## Cl2 F4 Na1 V1 in C2/m
DFT-r2SCAN results
shortest V–F bond length: 1.79 angstrom
shortest Na–F bond length: 2.24 angstrom
shortest V–Cl bond length: 2.25 angstrom